Computed values

gas-phase reaction Ru(EtCp)(dmpd) + SiH(NH2)3 → RuH(dmpd) + Si(NH2)3(cyclo[C(CH2CH3)CHCHCHCH]), second reactant: a molecular model of a hydride on nitride; surface modeled: silicon nitride; dmpd: 2,4-dimethylpentadienyl by ωB97X-D3(BJ) => R_Ru–C (reacting bond in reactant 1) 2.18 angstrom, Mayer bond index for the Ru-C bond that reacts in the first reactant 2.23, first reactant's Hirshfeld charge on ruthenium 0.34 e, second reactant's reacting Si–H bond length 1.49 angstrom, Si–H Mayer bond order in the second reactant (reacting bond) 0.95, silicon partial charge in reactant 2 (Hirshfeld scheme) 0.42 e
the reaction RhH(CO)4* + O* → RhH(CO)3* + CO2* on Rh(111) by RPBE//rev-vdW-DF2 (remark: this method puts whole depositions too far uphill; a bond is so stretched that an adsorbate may be little more than its pieces) => surface reaction energy ΔE, each adsorbate in its own cell -0.70 eV
gas-phase reaction SiMe3(NHSiMe3) + HF → SiMe2F(NHSiMe3) + CH4 by PBE0-D3(BJ) => reaction enthalpy at 298 K -152.4 kJ mol⁻¹, entropy of reaction, ΔS_rxn (T = 298 K, P = 1 bar) 1 J/(mol K)
amorphous SiO2 with 4.1 OH/nm², reaction O-H* + Hf(NMe2)4 → O-Hf(NMe2)3* + HNMe2 (Hf(NMe2)4 = tetrakis(dimethylamido)hafnium) at a full inhibitor layer of (3-aminopropyl)triethoxysilane (bound by APTES + H* → SiC7H18NO2* + C2H6O; 1.4 per nm²), less one molecule per cell,, 1.45 nm² surface unit cell, gas-phase pressure of 10 Pa by transition-state theory on rev-vdW-DF2//r2SCAN+rVV10 (remark: not checked against measurements; from a constrained structure, not a true saddle; one patch of a glass that a learned potential made; the slab has a lower form; with estimated vibrations) => log10 of the site-normalized net reaction rate in s⁻¹ at 150 °C, with competing channels neglected 4.1, log10 of the site-normalized net reaction rate in s⁻¹ at 250 °C, with competing channels neglected 3.2, log10 of the site-normalized net reaction rate in s⁻¹ at 350 °C, with competing channels neglected 1.9